First-principles data

tetragonal Ga<sub>4</sub>AuPt<sub>3</sub>Ba<sub>2</sub> (P-4m2), Ir<sub>Pt</sub> (4-fold site), 1 in 12 by rev-vdW-DF2 (remark: doubtful: it includes the strain energy of another functional's geometry) => substitutional energy 1.12 eV
orthorhombic BeSiN2 (Pna21), Ga substituting for Be, 1 in 8 by r2SCAN+D3(BJ) => computed widest DOS gap near the Fermi level E<sub>F</sub> 3.723 eV, computed ε(lowest unoccupied) − ε(highest occupied) 0.934 eV
θ-MnN (I4/mmm), In<sub>Mn</sub>, 1 in 16 by MACE-MPA-0 (machine-learned potential) => substitutional energy 2.36 eV
tolovkite (IrSbS) (P213), (001) surface, 12.1 Å film by DFT (PBEsol) => computed lowest direct bandgap 0.449 eV
rhombohedral Al<sub>4</sub>InP<sub>4</sub>As (R3m), V<sub>As</sub><sup>×</sup>, 40-atom cell by HSE06 hybrid DFT => computed ε(lowest unoccupied) − ε(highest occupied) 0.000 eV
rhombohedral ZnCo<sub>3</sub> (R-3m), (11-20)-oriented surface, 3.8 Å film by DFT (PBEsol) => average nearest-neighbor distance 2.333 Å, vertical distance between the film's topmost and bottommost nuclei 2.719 Å, separation of the closest pair of atoms 2.207 Å
trigonal Pb<sub>2</sub>MgSSe<sub>2</sub> (P3m1), Pb<sub>S</sub><sup>×</sup>, 24-atom cell by r2SCAN meta-GGA (remark: doubtful: the moment doesn't fit the electron count, so bands are partly filled on this k-mesh) => computed ε(lowest unoccupied) − ε(highest occupied) 0.000 eV
monoclinic NbTaIn<sub>2</sub>O<sub>8</sub> (P2) by HSE06 hybrid DFT => CBM effective mass 1.09 m_0
Pb8Se5Te3 (P2/m), Li substituting for Pb (site 3 of 4), 1 in 16 by DFT (PBEsol) => computed ε(lowest unoccupied) − ε(highest occupied) 0.000 eV
monoclinic Ti<sub>2</sub>Hf<sub>2</sub>Se<sub>5</sub>Te<sub>3</sub> (Pm), nanosheet, 2 layers by HSE06+D3(BJ) => computed VBM–CBM gap 0.00 eV
hexagonal PbZnBa (P6<sub>3</sub>/mmc) by HSE06 hybrid DFT => computed ε(lowest unoccupied) − ε(highest occupied) 0.120 eV
tetragonal NiCo<sub>3</sub>Mn<sub>4</sub> (I4/mmm), (100)-oriented surface, 4.0 Å film by r2SCAN meta-GGA => net spin moment 2.71 μB per atom
Ru<sub>5</sub>Cr<sub>8</sub>, (10-11) thin film, about 8 Å thick, with Fe for the outermost Cr by DFT (PBEsol) => electron work function 4.62 eV
trigonal Ni<sub>2</sub>CoFe (P-3m1), (10-10)-oriented surface, 6.4 Å film by r2SCAN meta-GGA => density of electronic states g(E) within roughly 0.2 eV on either side of the Fermi level 0.916 states/eV per atom, degree of spin polarisation around E<sub>F</sub> -70.91 %, largest local spin magnetic moment μ<sub>spin</sub> 3.009 μB
monoclinic AlGa<sub>2</sub>ScN<sub>4</sub> (Pm) by PET-MAD-S 1.6 (machine-learned potential) => V/N 11.9 Å³ per atom
triclinic PdIrCa<sub>3</sub>Sr<sub>2</sub> (P-1) by PET-MAD-S 1.6 (machine-learned potential) => shear modulus (VRH average) 13.72 GPa, VRH-averaged elastic modulus E 35.42 GPa, highest Γ-point phonon frequency of the simulation cell 218.9 cm-1, enthalpy of mixing ΔH<sub>mix</sub> from the C2/m end members Sr<sub>2</sub>Ca<sub>3</sub>Ir<sub>2</sub> and Sr<sub>2</sub>Ca<sub>3</sub>Pd<sub>2</sub> -10.43 meV/atom, Poisson's ratio from the Hill-averaged bulk and shear moduli 0.291, longitudinal sound velocity v<sub>l</sub> (polycrystalline) 3.187 km s⁻¹
orthorhombic Ti<sub>7</sub>TaN<sub>4</sub> (Immm), close pair by mBEEF (remark: doubtful: it includes the strain energy of another functional's geometry) => pair interaction energy (negative = attractive) 0.121 eV
rhombohedral GeHfO<sub>3</sub> (R3m), vanadium incorporated on the Hf sublattice, 1 in 9 by GAM => net spin magnetization integrated over the cell 0.999 μB, largest local spin magnetic moment μ<sub>spin</sub> 1.038 μB
BaFeRhP2 (I-4m2), neutral Ba vacancy, 25-atom cell by r2SCAN meta-GGA (remark: doubtful: the result may have an error that comes from the set-up or the analysis) => average outward breathing displacement of the defect's nearest neighbours -0.031 Å
CoPdNi2 (I-4m2) by r2SCAN meta-GGA => density of electronic states g(E) within roughly 0.4 eV on either side of the Fermi level 1.073 states/eV per atom, degree of spin polarisation around E<sub>F</sub> -73.84 %, largest local spin magnetic moment μ<sub>spin</sub> 2.084 μB
ZrTi6Si4 (R-3m) by r2SCAN meta-GGA => formation energy from the elements -0.66 eV/atom
Co7Cu (Imm2) by MACE-MPA-0 (machine-learned potential) => softest optical mode frequency at q = 0 (negative if unstable) 99.74 cm-1
hexagonal TaTi<sub>2</sub> (P6/mmm), (10-11)-oriented surface, 4.5 Å film by PBEsol+DMFT (remark: doubtful: the cells may differ in a second way, such as a distortion that only some of them made, so their differences needn't come from the stated change) => largest screened d-shell local moment in the paramagnetic phase 0.338 μB
TaMoS3Se (P3m1) by r2SCAN+D3(BJ)-ATM+SOC => density of electronic states g(E) within roughly 0.4 eV on either side of the Fermi level 0.329 states/eV per atom